First-principles data

monoclinic C11H15N3O2 [No. 15] by r2SCAN+rVV10 → electron density of states mass 8.2 m_e, effective density of conduction states at 300 K 5.9e+20 per cm³, distance to the next conduction band 0.33 eV, hole mass 2.6 m_e, hole density of states mass 2.4 m_e, effective density of valence states at 300 K 9.6e+19 per cm³
orthorhombic Ga2Au3Ca2 [No. 63] by r2SCAN → volume 21.4 Å³/atom